First-principles data

Task: estimate the r2SCAN result for Al8 Cu1 Pt3 (space group P4/mmm, tetragonal).
Answer: photon-energy span of the hyperbolic band 0.00 eV, CIELAB chroma 32, L* colour parameter 90, CIELAB a* -4, colour coordinate b* 32 and minimum plasma energy over polarizations 6.94 eV